DFT results

Pb$_{3}$Mg$_{3}$Se$_{5}$Te (P3m1) was studied in PBEsol0+SOC, where its calculated smallest direct gap equals 1.980 eV.
VGaO$_{4}$ (Cmcm) was studied in PBEsol+DMFT, where its calculated band gap equals 3.79 eV.
PtSrGe$_{3}$ (I4mm) was studied in r2SCAN, where its resistivity times mean free path, ρλ (along c) equals 20.40 10⁻¹⁶ Ω m².
Within HSE06, Cu$_{3}$Ag$_{2}$ (C2/m) (lattice fixed to that of Pd$_{2}$Cu$_{3}$) is found to have a calculated band gap of 0.00 eV.